First-principles data

Sc₃Si₄Zn₂ (C2/m); r²SCAN; density of states N(E) averaged over approximately E_F ± 0.2 eV 0.416 states/eV per atom